First-principles data

[DFT (r2SCAN)] amorphous In-Zn oxide (In:Zn = 1:3), H atom (of a hydroxyl; nearest O at 1.011 and 1.59 Å; its O has Zn at 1.97 Å (which has 5 O), In at 2.10 Å (6 O)) at interstitial H (charge +1; as a hydroxyl; nearest metals Zn at 2.3 Å, In at 2.5 Å, Zn at 2.7 Å, Zn at 2.7 Å and Zn at 2.8 Å) (remark: such values missed their lab check, which had only other elements; a learned potential made the glass; includes a lasting rearrangement of the glass): quadrupole coupling C_Q of ²H = 0.168 MHz, field-gradient asymmetry η = 0.06
[HISS + one-dimensional multiphonon theory with HSE06 coupling] Si-I, pair made of interstitial hydrogen and antimony on a lattice site, net spin 0 μB at charge +2 and 1 μB at charge +1 (remark: one charge is never the lowest (negative U); the pair isn't bound at some charges; from an extrapolated curve; other routes probably dominate; such values missed their lab check badly, and real capture can be far faster): direct multiphonon capture cross-section at 300 K (electron capture at charge +2) = 9.4e-19 cm²
[rev-vdW-DF2 on r²SCAN+rVV10 geometries] CH₂-bridged OSG (SiCOH) with CH₂ at 25% of the bridging sites (modeled as Si₃₂C₁₆O₄₈H₃₂), one Xe atom, at one cell's lowest site, centred 3.44 Å from the nearest atom of the undisturbed glass, closest contact Xe to H 3.44 Å (remark: not checked against measurements; the glass is a bond-switching model): solution energy (from the free gas, negative if bound) = -0.40 eV
[optB88-vdW//r²SCAN+rVV10] hydroxylated monoclinic ZrO₂ (1̄11) surface with a bridging OH density of 4.5 nm⁻², reaction [C4H9S]* + Ru(tmm)(CO)3 → [C4H9S]Ru(tmm)(CO)2* + CO (Ru(tmm)(CO)3 = tricarbonyl(trimethylenemethane)ruthenium) at a full inhibitor layer of butanethiol (bound by BuSH + OH* → C4H9S* + H2O; 3.0 per nm²), less one molecule per cell,, 1.33 nm² cell (remark: not checked against measurements): reaction energy (from the separated reactants to the adsorbed products) = -0.32 eV, reaction energy (from the separated reactants to the separated products) = -0.15 eV
[r²SCAN on r²SCAN+rVV10 geometries] clean Al(111), O atom (bonded to 3 Al of the surface) of the adsorbed product of the step MoO2Cl2 → MoOCl2* + O*, coverage 0.91 per nm² (remark: the product may have lower forms): Bader charge of O (ground state) = -1.75 e, Bader charge of O (with the core hole, counting its charge) = -1.07 e, adsorbate's gain of Bader electrons with the core hole (which overstates the charge transfer) = 0.35
[ωB97M-V//ωB97X-D3(BJ)] gaseous As(SH)⁺, cation of: (sulfanyl)arsenic: ground-state spin multiplicity = 2
[r²SCAN with a full core hole] amorphous InGaZnO4, O atom (neighbours Zn at 1.92 Å (which has 4 O), In at 2.08 Å (5 O), In at 2.08 Å (5 O); 3.91 Å from the defect) at an O vacancy (charge 0; the missing O was bonded to 2 In and 2 Zn; nearest metals In at 1.4 Å, Zn at 1.8 Å, In at 2.4 Å, Zn at 2.8 Å and In at 3.8 Å), 1 eV broadening, energy scale calibrated to ZnO's measured peak (remark: such values missed their lab check; a learned potential made the glass): onset of the O K-edge absorption (where the cross-section reaches 0.25 Mb) = 531.25 eV, centroid of the O K-edge absorption (over 528 to 548 eV) = 538.34 eV, peak energy of the O K-edge absorption (1st of 3 peaks) = 533.1 eV, peak energy of the O K-edge absorption (2nd of 3 peaks) = 535.0 eV, peak energy of the O K-edge absorption (3rd of 3 peaks) = 539.6 eV
[HSE06 ΔSCF on r²SCAN+rVV10 geometries] monoclinic HfO₂ (1̄11) surface after fluorination (18.3 × 10¹⁴ F atoms/cm²), O atom (bonded to Ru; one of 3 alike) of intact adsorbed RuO4, coverage 0.76 per nm² (remark: not checked against measurements; the surface is metastable, as it has a lower form; a bond of the surface opens; less sure, as electrons probably drifted into a level that the hole pulls down): core-level O 1s binding-energy shift (relative to O bonded to Ru in gaseous RuO4) = -0.07 eV
[PBE0-D3(BJ)/SMD//B3LYP-D4 with no outer waters] [Ga(H₂O)₆]³⁺(aq) + NO₂⁻(aq) ⇌ [Ga(NO₂)(H₂O)₅]²⁺(aq) + H₂O, ligand, in any protonation state: nitrite (remark: the same calculation in ωB97M-V/SMD missed its lab check; the method's mean absolute error on like measurements is 8.8 log units): log10 of the binding constant at 25 °C = 7.1
[DFT (r2SCAN)] a-InZnO (In:Zn = 2:1), O atom (bonded to 1 In and 3 Zn; 2.49 Å from the defect) at an O vacancy (charge +2; the missing O was bonded to 1 In and 3 Zn; nearest metals Zn at 2.0 Å, Zn at 2.0 Å, Zn at 2.3 Å, In at 2.7 Å and In at 3.3 Å) (remark: not checked against measurements; a learned potential made the glass; without the cell's charged background, about 0.2 eV higher per unit of positive charge; with the core hole its sign may differ): initial-state O 1s binding-energy shift (relative to its element's mean in the defect-free film) = 0.37 eV, initial-state O 1s binding-energy shift (relative to the same atom without the defect) = 0.61 eV
[r²SCAN-D4//PBE0-D3(BJ)] gas-phase reaction In(iPr)Cl2 → InHCl2 + propene (remark: not checked against measurements): activation enthalpy at 298 K (one step) = 196.2 kJ/mol
[ωB97M-V/SMD//B3LYP-D4] aqueous oxidation of the Si-H bond of SiH(SiH3)2-H (a cluster model of silicon) by H2O2 with HCl, 3 further explicit waters, etchant at 1 mol/L, its parts already together, one-step oxidation (remark: this method missed its lab check; probably too high, as this functional overestimates saddles with a long O-O bond): Gibbs energy barrier at 25 °C (largest rise from the reactants or any minimum reached first) = 140.3 kJ/mol, log10 of the Eyring rate per bond in s⁻¹ (25 °C, 1 mol/L of preassociated etchant) = -11.8
[PBEsol on r²SCAN geometries] hexagonal MoC [P6̄m2], cobalt impurity atoms dissolved, rich limits set by the pure elements or spontaneous vacancies, ignoring other compounds (remark: not checked against measurements): equilibrium activation energy of diffusion as an interstitial, from its most stable site (Mo-rich) = 4.67 eV, equilibrium activation energy of diffusion as an interstitial, from its most stable site (C-rich) = 5.11 eV
[RPBE-D3//r²SCAN+rVV10] BuSH adsorbed on α-cristobalite SiO2(101) with 2.4 OSiMe3 and 2.4 OH per nm², coverage 0.61 per nm², intact (remark: not checked against measurements; distant slab atoms move, so it may depend on the cell's size; one of several forms of this termination): adsorption energy (negative if bound) = -0.55 eV
[DFT (r2SCAN)] heavily Ga-doped Si₃Ge (P-4m2) with 2.08% substitution on the Ge sublattice (2.5×10²⁰ cm⁻³), ordered alloy, periodic array of neutral dopants, at the undoped r2SCAN lattice (remark: the same calculation in HSE06 missed its lab check): change from spin-orbit coupling in the optical effective mass (undoped host with as many holes in rigid bands) = 11 %
[transition-state theory on rev-vdW-DF2//r²SCAN+rVV10] clean Ru(0001), bis(cyclopentadienyl)ruthenium adsorbed on a full inhibitor layer of butanal (bound by butanal → C4H7O* + ½ H2; 3.8 per nm²), less one molecule per cell,, 1.57 nm² cell (remark: not checked against measurements; with estimated vibrations): Arrhenius activation energy of molecular desorption (250 °C) = 0.67 eV, log10 of the rate constant of molecular desorption in s⁻¹ (150 °C) = 8.3, log10 of the rate constant of molecular desorption in s⁻¹ (250 °C) = 9.8, log10 of the rate constant of molecular desorption in s⁻¹ (350 °C) = 10.9
[DD-RSH-CAM] zinc-blende SiC, interstitial cobalt (remark: a lower state may be missing; a charge may not be stable; this method missed its lab check): highest stable charge = 2 e
[hybrid DFT (HSE06)] theta-Al₂O₃, interstitial hydrogen, charge 0, spin 1/2, about Cs symmetry, nucleus: Al with 6 O at 1.83 to 2.01 Å, 4.29 Å from the atom with the most spin (remark: this charge is never the stable one; the isotropic part lacks core polarization): principal ²⁷Al hyperfine value (smallest in size) = 17.0 MHz, principal ²⁷Al hyperfine value (middle in size) = 17.0 MHz, principal ²⁷Al hyperfine value (largest in size) = 21.3 MHz
[RPBE//r²SCAN+rVV10] TiN(111):NH (one NH in each N site of the next layer to grow), reaction N-H* + Hf(NMe2)4 → N-Hf(NMe2)3* + HNMe2 (Hf(NMe2)4 = tetrakis(dimethylamido)hafnium), 0.93 nm² cell (remark: not checked against measurements; includes a surface proton's move): reaction energy (from the separated reactants to the separated products) = 1.15 eV
[PBEsol + Landauer transport] Ag at the Σ3 (112)[11̄0] twin (coherent, symmetric tilt) in bcc Mo, substituting for Mo, 8.22 solute atoms per nm² (remark: the same calculation in r2SCAN missed its lab check on pure metals' clean boundaries; the solute changed the boundary's structure; may not be converged): specific resistance added to the clean boundary's = 0.386 fΩ m², specific resistance = 1.03 fΩ m², mean electron reflection probability = 56.2 %, Landauer conductance per area = 0.5435 ×10¹⁵ S/m²
[LAK on r²SCAN geometries] amorphous In-Ga oxide (In:Ga = 3:1), O atom (neighbours Ga at 1.92 Å (which has 4 O), Ga at 1.92 Å (3 O), In at 2.39 Å (7 O), In at 2.44 Å (6 O); 3.07 Å from the defect) at an O vacancy (charge +1; the missing O was bonded to 2 In and 1 Ga; nearest metals Ga at 1.8 Å, In at 2.5 Å, In at 2.6 Å, Ga at 2.9 Å and In at 3.6 Å) (remark: a learned potential made the glass; it may ionize in a larger cell; this form is never the stable one in HSE06): net s spin on the atom (in its PAW sphere) = 0.005 electrons, net p spin on the atom (in its PAW sphere) = 0.055 electrons
[optB88-vdW//rev-vdW-DF2] H2 adsorbed on Rh(111) precovered with 9.9 O per nm², 1.01 nm² cell (remark: the same calculation in rev-vdW-DF2 missed its lab check on clean surfaces; the search may have missed a lower arrangement of the layer): adsorption energy (negative if bound) = -0.10 eV
[DD-r²SCAN] wurtzite GaN [P63mc], vacancy of Ga, net spin 3 μB at charge 0 and 2 μB at charge -1 (remark: the spin is unsure; such values missed their lab check): emission width at 0 K (hole capture at charge -1) = 0.34 eV
[r²SCAN+rVV10] amorphous MoO₃, OH coverage 4.1 nm⁻² (native MoOx model), reaction SiMe3(NMe2) → SiMe3* + NMe2* (SiMe3(NMe2) = (dimethylamino)trimethylsilane), 1.46 nm² cell (remark: not checked against measurements; one patch of a glass that a learned potential made): reaction energy (from the separated reactants to the adsorbed products) = -1.36 eV